Crystal, Symmetry, Theory, Volume [Å³/atom]
Ti6In2N, "P-3m1, trigonal", DFT-PBEsol, 16
RbZnP, P63/mmc, DFT-HSE06, 27
AlGaGe4Sb2, "I-4, tetragonal", DFT-PBEsol, 26
Zr2Cu3AgSi4, "C222, orthorhombic", DFT-r2SCAN, 15
Ga2Al2PAs3, Pmm2, WC, 22
TiHfZrTaSe8, "P2/m, monoclinic", DFT (LDA), 22
Zn2Sn2As3Sb, P1, DFT-r2SCAN, 27
V2Pd3, "Cmcm, orthorhombic", DFT-r2SCAN, 14